r2SCAN+rVV10 predicts that the cobalt platinum nickel silicide CoPtNiSi3 (Pmm2) (uniaxial strain ε = -1.2% along [100]) has a theoretical band gap of 0.00 eV.
In experiments on unstrained Fe3Al (Fm-3m), the band gap is 0 eV (metallic, no gap). SCAN+rVV10 gives Fe$_3$Al (Fm$\bar{3}$m) (ε$_{biax}$ = -1% in the (111) plane) a theoretical band gap of 0.00 eV.